Calculated properties

We ran WC on Y2Se3 in No. 12 and found that its hole effective mass (harmonic mean over directions) is 0.418 m_e.

When KAlH2 in No. 63 is calculated with WC (remark: doubtful), the hole effective mass (harmonic mean over directions) is 0.328 m_e.

When MgGeSe2 in No. 164 is calculated with GGA-PBEsol, the hole effective mass (harmonic mean over directions) is 0.376 m_e, the shear modulus (VRH average) is 36.81 GPa, the Hill Young's modulus EH is 92.79 GPa, the elastic stiffness constant C11 is 107.2 GPa and the elastic stiffness constant C12 is 42.06 GPa.

When ScGaAl2N4 in No. 10 is calculated with WC, the hole effective mass (harmonic mean over directions) is 0.513 m_e.

When Pb3HgTe4 in No. 6 is calculated with r²SCAN, the hole effective mass (harmonic mean over directions) is 0.336 m_e.

We ran r²SCAN+D3(BJ)-ATM on Sr3Ta2O8 in R-3m (remark: doubtful) and found that its hole effective mass (harmonic mean over directions) is 2.261 m_e.

When SnGe2S6 in No. 15 is calculated with GGA-PBEsol (remark: doubtful), the hole effective mass (harmonic mean over directions) is 1.012 m_e.

We ran GGA-PBEsol on LiBaAs in P63/mmc and found that its hole effective mass (harmonic mean over directions) is 0.194 m_e, its shear modulus (VRH average) is 29.05 GPa, its Hill Young's modulus EH is 69.86 GPa, its elastic stiffness constant C11 is 82.45 GPa and its elastic stiffness constant C12 is 16.91 GPa.

When MgZn4S4Te in No. 1 is calculated with r²SCAN, the hole effective mass (harmonic mean over directions) is 0.485 m_e, the highest zone-center phonon frequency of the computed cell is 355.2 cm-1 and the energy relative to the composition-weighted average of Zn5S4Te and Mg5S4Te in their I-4 forms is 10.02 meV/atom.

When In2HfCl2Br4 in No. 12 is calculated with MVS, the hole effective mass (harmonic mean over directions) is 0.656 m_e.

When Pb5Se4Te in No. 160 is calculated with r²SCAN, the hole effective mass (harmonic mean over directions) is 1.600 m_e.

We ran vdW-DF2 on Ge3S5Se in No. 146 and found that its hole effective mass (harmonic mean over directions) is 1.355 m_e.